antipolar orthorhombic (Pbca) HfO2 with Si on 3.12% of cation sites and uncompensated O vacancies on 3.12% of O sites, stress-free, one quasi-random Hf31SiO62 cell; DFT-LDA (remark: not checked against measurements); shortest edge of the pseudocubic cell 4.932 Å; middle edge of the pseudocubic cell 5.007 Å; longest edge of the pseudocubic cell 5.175 Å
m-HfO2 (space group P21/c) with substitutional Al at 12.5% and Si at 6.25% of cation sites plus charge-compensating vacancies at 3.12% of O sites, stress-free, one quasi-random Hf26Al4Si2O62 cell; DFT-LDA (remark: not checked against measurements); shortest edge of the pseudocubic cell 5.016 Å; middle edge of the pseudocubic cell 5.035 Å; longest edge of the pseudocubic cell 5.226 Å
orthorhombic antipolar HfO2 (space group No. 61, Pbca) containing barium on 3.12% of its cation sites and charge-balancing oxygen vacancies on 1.56% of its O sites, clamped to the polar phase's (001) plane at -2% biaxial strain, in its own lowest orientation, one quasi-random Hf31BaO63 cell; r2SCAN meta-GGA (remark: not checked against measurements); shortest edge of the pseudocubic cell 4.932 Å; middle edge of the pseudocubic cell 5.164 Å; longest edge of the pseudocubic cell 5.266 Å
tetragonal ZrO2 (P42/nmc), stress-free; DFT-LDA; shortest edge of the pseudocubic cell 5.031 Å; middle edge of the pseudocubic cell 5.031 Å; longest edge of the pseudocubic cell 5.112 Å
HfO2 in the orthorhombic Pbcn structure with 12.5% Al on the cation sublattice and 3.12% charge-compensating vacancies on the O sublattice, stress-free, one quasi-random Hf28Al4O62 cell; DFT (PBEsol) (remark: not checked against measurements); shortest edge of the pseudocubic cell 4.882 Å; middle edge of the pseudocubic cell 5.157 Å; longest edge of the pseudocubic cell 5.617 Å
monoclinic Hf0.5Zr0.5O2, space group P21/c, clamped to the polar phase's (111) plane at +2% biaxial strain, in its own lowest orientation, one quasi-random Hf16Zr16O64 cell; DFT-LDA (remark: not checked against measurements); shortest edge of the pseudocubic cell 4.903 Å; middle edge of the pseudocubic cell 5.056 Å; longest edge of the pseudocubic cell 5.281 Å
tetragonal P42/nmc ZrO2 with Sc substituting 3.12% of the cation sites and Cl substituting 1.56% of the anion sites, stress-free, one quasi-random Zr31ScO63Cl cell; HSE06 hybrid DFT (remark: not checked against measurements; the tetragonal cell is distorted, and is tetragonal only on average); shortest edge of the pseudocubic cell 5.114 Å; middle edge of the pseudocubic cell 5.128 Å; longest edge of the pseudocubic cell 5.277 Å
In-Nb co-doped Pbcn Hf0.5Zr0.5O2 (12.5 cat.% In, 12.5 cat.% Nb), stress-free, one quasi-random Hf12Zr12In4Nb4O64 cell; r2SCAN meta-GGA (remark: not checked against measurements); shortest edge of the pseudocubic cell 4.921 Å; middle edge of the pseudocubic cell 5.221 Å; longest edge of the pseudocubic cell 5.749 Å
antipolar orthorhombic (Pbca) HfO2 with Al on 12.5% of the cation sites and compensating vacancies on 3.12% of the O sites, with the dopants clustered on neighbouring sites, stress-free, Hf28Al4O62 cell; DFT (PBEsol) (remark: not checked against measurements); shortest edge of the pseudocubic cell 4.950 Å; middle edge of the pseudocubic cell 4.984 Å; longest edge of the pseudocubic cell 5.187 Å
t-phase ZrO2 (P42/nmc) with 6.25% La (cation-site basis) and 1.56% compensating O vacancies (O-site basis), clamped to the polar phase's (111) plane at -2% biaxial strain, in its own lowest orientation, one quasi-random Zr30La2O63 cell; r2SCAN meta-GGA (remark: not checked against measurements; the tetragonal cell is distorted, and is tetragonal only on average); shortest edge of the pseudocubic cell 5.127 Å; middle edge of the pseudocubic cell 5.129 Å; longest edge of the pseudocubic cell 5.277 Å
HfO2, antipolar o-phase (Pbca), Mo on 12.5% and compensating vacancies on 6.25% of cation sites, stress-free, one quasi-random Hf26Mo4O64 cell; DFT-LDA (remark: not checked against measurements); shortest edge of the pseudocubic cell 4.904 Å; middle edge of the pseudocubic cell 4.990 Å; longest edge of the pseudocubic cell 5.159 Å
monoclinic HfO2, space group P21/c, clamped to the polar phase's (111) plane at +3% biaxial strain, in its own lowest orientation; DFT (PBEsol) (remark: not checked against measurements); shortest edge of the pseudocubic cell 4.951 Å; middle edge of the pseudocubic cell 5.122 Å; longest edge of the pseudocubic cell 5.323 Å